With PBE, we obtain for LaCu₃Ni₂ (Cmmm) a density of states within about 0.4 eV of the Fermi energy of 0.476 states/eV per atom.

Calculations on the neutral Sn_{In} defect in Ag₅InSnSb (Pmm2) (simulation box of 32 atoms) with PBEsol yield a density of states within about 0.4 eV of the Fermi energy of 0.322 states/eV per atom.

Calculations on the neutral V_{Ti} defect in 1T-TiSe₂ (simulation box of 27 atoms) with PBE+D3(BJ) yield a density of states within about 0.4 eV of the Fermi energy of 0.396 states/eV per atom.

With LDA, we obtain for the Al_{Si} defect (next to 3 C) in GeSi₃C₃Sn (P3m1) (substituted fraction x = 1/12) (remark: doubtful) a density of states within about 0.4 eV of the Fermi energy of 0.105 states/eV per atom.

With PBE, we obtain for CaPd₂Si₂ (I4/mmm) a density of states within about 0.4 eV of the Fermi energy of 0.510 states/eV per atom.

With PBEsol, we obtain for L12-ordered Au₃Cu a density of states within about 0.4 eV of the Fermi energy of 0.294 states/eV per atom.

Calculations on the S_{N} defect in B1 InN (substituted fraction x = 1/16) with PBEsol yield a density of states within about 0.4 eV of the Fermi energy of 0.054 states/eV per atom.

With r2SCAN, we obtain for Fe (I4/mmm) a density of states within about 0.4 eV of the Fermi energy of 1.124 states/eV per atom and a max. atomic spin moment m_s of 2.215 Bohr magnetons. Measurements on Fe (fcc, Fm-3m) find an ordered moment of 0.7 μB (for Fe, metastable fcc phase).

Calculations on Au (Fm-3m) with PBE+D3(BJ) yield a density of states within about 0.4 eV of the Fermi energy of 0.304 states/eV per atom, a ħω_p (directional average) of 8.924 eV and a ⟨ρλ⟩ (orientational average) of 8.424 10⁻¹⁶ Ω m². In experiments on it, the plasma energy is 9.03 eV.

Calculations on the W_{Mo} defect in NiMoP₂ (P6₃/mmc) (substituted fraction x = 1/8) with PBE yield a density of states within about 0.4 eV of the Fermi energy of 0.340 states/eV per atom.

Calculations on Hf₃Zr₂S₅Te₅ (P3m1) with PBE yield a density of states within about 0.4 eV of the Fermi energy of 0.250 states/eV per atom.

With LDA, we obtain for Cl substituting for S (site 1 of 4) in Mo3ReS8 (Pmm2) (12.5% Cl) a density of states within about 0.4 eV of the Fermi energy of 0.433 states/eV per atom.

With PBEsol, we obtain for In₄NPAs₂ (R3m) a density of states within about 0.4 eV of the Fermi energy of 0.090 states/eV per atom.

Calculations on the neutral Hᵢ defect in hcp Re (P6₃/mmc) (simulation box of 48 atoms) with r2SCAN+rVV10 yield a density of states within about 0.4 eV of the Fermi energy of 0.725 states/eV per atom.

With PBE, we obtain for the Ge_{Si} defect in FeB-type TiSi (Pnma) (dopant: Ge, 12.5%) a density of states within about 0.4 eV of the Fermi energy of 0.406 states/eV per atom.

With PBE, we obtain for the Si_{C} defect (next to 6 Nb) in Hf₃Nb₃Al₂C₄ (P-3m1) (substituted fraction x = 1/12) a density of states within about 0.4 eV of the Fermi energy of 0.323 states/eV per atom.

With SCAN, we obtain for TaSiC₂ (P3m1) a density of states within about 0.4 eV of the Fermi energy of 0.386 states/eV per atom.

With r2SCAN, we obtain for a freestanding sheet of TaSnS₄ a density of states within about 0.4 eV of the Fermi energy of 0.336 states/eV per atom.

With LDA, we obtain for Pb substituting for Al in Pt2CuAl (P4/mmm) (1 in 8) a density of states within about 0.4 eV of the Fermi energy of 0.211 states/eV per atom.

Calculations on S substituting for P in In2PSb (R3m) (1 in 7) with PBEsol yield a density of states within about 0.4 eV of the Fermi energy of 0.127 states/eV per atom.

Calculations on SrSnP (P4/nmm) with PBEsol (remark: doubtful: the average over energy may be far from the value at the Fermi level itself, and can even change the other way) yield a density of states within about 0.4 eV of the Fermi energy of 0.261 states/eV per atom.

Calculations on NbNiSi (F-43m) with PBE (remark: doubtful) yield a density of states within about 0.4 eV of the Fermi energy of 0.836 states/eV per atom.

With PBEsol, we obtain for α′-Ag₃In a density of states within about 0.4 eV of the Fermi energy of 0.302 states/eV per atom.

With vdW-DF-C09, we obtain for the neutral Ta_{Mo} defect in TaMoTe₄ (P-6m2) (simulation box of 24 atoms) (remark: doubtful) a density of states within about 0.4 eV of the Fermi energy of 0.578 states/eV per atom.

Calculations on Mo substituting for Bi (site 2 of 4) in Bi2Se (P-3m1) (12.5% Mo) with PBEsol (remark: doubtful: the run may have ended in a false, metastable or unconverged electronic or spin state) yield a density of states within about 0.4 eV of the Fermi energy of 0.715 states/eV per atom, a total spin magnetic moment of the cell of 0.046 Bohr magnetons and a max. atomic spin moment m_s of 0.039 Bohr magnetons.

Calculations on the neutral Oᵢ defect in rutile-type RuO₂ (simulation box of 24 atoms) with PBE yield a density of states within about 0.4 eV of the Fermi energy of 0.624 states/eV per atom.

With PBEsol, we obtain for a substitutional vanadium impurity at the hafnium site in Hf₂GeSiTe₂ (P-4m2) (substituted fraction x = 1/8) a density of states within about 0.4 eV of the Fermi energy of 0.292 states/eV per atom.

Calculations on the Se_{S} defect in Zr₂CS MAX phase (P6₃/mmc) (substituted fraction x = 1/8) with r2SCAN yield a density of states within about 0.4 eV of the Fermi energy of 0.230 states/eV per atom.

Calculations on WSiC₂ (P6₃mc) with PBEsol yield a density of states within about 0.4 eV of the Fermi energy of 0.452 states/eV per atom.

With PBEsol, we obtain for Co substituting for Ru in Ru (Fm-3m) (1 in 27) a density of states within about 0.4 eV of the Fermi energy of 1.099 states/eV per atom, a total spin magnetic moment of the cell of 0.005 Bohr magnetons and a max. atomic spin moment m_s of 0.009 Bohr magnetons.

With r2SCAN+SOC, we obtain for the B_{C} defect (next to 6 Ti) in TiVRuC (P-3m1) (substituted fraction x = 1/8) a density of states within about 0.4 eV of the Fermi energy of 0.652 states/eV per atom.

Calculations on the Y_{Zr} defect in HfZrC₂ (R-3m) (+1% biaxial strain in the (0001) plane (cubic {111}), 1 in 8 substituted) with AM05 yield a density of states within about 0.4 eV of the Fermi energy of 0.175 states/eV per atom.